Computed values

orthorhombic LaBeN2 (space group #71) by r2SCAN → frequency of the highest optical mode at q = 0 neglecting LO–TO splitting 1220 1/cm, lowest optical phonon frequency -153 1/cm
hexagonal GaGe2Br4F3 (space group #187) by rev-vdW-DF2 → average volume per atom 24.4 Å³ per atom
trigonal Na2TiMo2O9 (space group #158) by r2SCAN → clamped-ion dielectric permittivity ε(∞) 5.35, lowest optical phonon frequency at Γ 32 1/cm, highest phonon frequency at Γ with the non-analytical term correction 959 1/cm
tetragonal Cu2ZnHfTe4 (space group #111) by r2SCAN → average volume per atom 28.1 Å³ per atom
rhombohedral Cu2NiGaO6 (space group #146) by r2SCAN+U → calculated E_g 0.00 eV
orthorhombic RbNaMg2F6 (space group #26) by r2SCAN → average volume per atom 12.6 Å³ per atom
tetragonal Li2BaBi2 (space group #129) by r2SCAN → formation energy -0.83 eV atom⁻¹
monoclinic LiGaF4 (space group #14) by r2SCAN → mass per unit volume 4.04 g cm⁻³, cohesive energy E_c 4.33 eV atom⁻¹
trigonal MoO3 (space group #157) by r2SCAN → static relative permittivity 15.9 [expt.: MoO3 (Pnma): static permittivity = 18 (298 K, at 1-40 kHz)]
orthorhombic ScZrTi2Ni2 (space group #26) by r2SCAN → mass per unit volume 5.77 g cm⁻³, E_hull (compound itself excluded from the hull) 3 meV per atom, cohesive energy E_c 5.06 eV atom⁻¹, electronic DOS g(E_F) 0.61 per eV per atom
monoclinic AlHS2 (space group #4) by r2SCAN → formation energy -0.81 eV atom⁻¹
tetragonal HfZrCu (space group #107) by r2SCAN → average volume per atom 18.9 Å³ per atom
Cs2Mg4In2P3 (space group I4/mmm) by r2SCAN+rVV10 → transparency bandwidth above the lowest plasmon energy 0.76 eV, spectral width of the hyperbolic region 1.82 eV, C* (CIE L*C*h) 38, lightness in CIE L*a*b* colour space 59, a* value 28, CIELAB b* 25
orthorhombic Sr(OH)F (space group #31) by r2SCAN → mass per unit volume 3.52 g cm⁻³, E_hull (compound itself excluded from the hull) 41 meV per atom, cohesive energy E_c 4.74 eV atom⁻¹
orthorhombic KPdTlAs2 (space group #63) by r2SCAN+rVV10 → lowest optical phonon frequency at Γ 27 1/cm, highest phonon frequency at Γ with the non-analytical term correction 276 1/cm
monoclinic B2O3 (space group #5) by r2SCAN+rVV10 (remark: without LO-TO splitting) → top zone-centre optical mode 1522 1/cm